| Formula | Space group | Functional | Calculated bandgap [eV] |
|---|---|---|---|
| LuTaO4 | I41/amd | HSE06@PBE | 5.98 |